Computed values

crystal & functional & reacting Si-H bond length in reactant 1 [angstrom] & first-reactant Mayer bond order for the Si–H bond that undergoes reaction & Hirshfeld partial charge on the Si atom of the first reactant [e] & r(In-C) for the reacting bond of reactant 2 [angstrom] & Mayer bond order of the reacting In-C bond in the second reactant & Hirshfeld charge on In in the second reactant [e] \\
\hline
vapor-phase reaction of SiH3N(CH3)2 with In(CH3)3 to form SiH2(CH3)(N(CH3)2) and InH(CH3)2 & ωB97X-D3(BJ) & 1.49 & 0.95 & 0.34 & 2.15 & 1.03 & 0.60 \\